Calculated properties

r2SCAN predicts that rhombohedral NaNbTe2 (space group R3m, no. 160) has a calculated band-gap energy of 0.62 eV.

HSE06+D3 predicts that orthorhombic SbPS4 (space group C2221, no. 20) has a calculated band-gap energy of 2.62 eV.